First-principles data

* orthorhombic Hf7Ni4Ta [Imma]: r2SCAN mass per unit volume 13.01 g/cm^3, cohesive energy (E_coh) 6.19 eV per atom, density of states at the Fermi level 0.864 per eV per atom
* rhombohedral SSeSn5Te3 [R3m]: r2SCAN+rVV10 ΔHf -0.3 eV per atom